Computed values

MgO2 (Pa-3) by r2SCAN -> bulk modulus K 143 GPa
lutetium oxyhydride (F-43m) by r2SCAN -> net magnetization 0.00 μB per atom
Be3Al2Ge3As8 (I-43m) by PBEsol -> theoretical direct band gap 0.55 eV
Pr7Ni3 (P63mc) by r2SCAN -> volume per atom 27.7 Å³/atom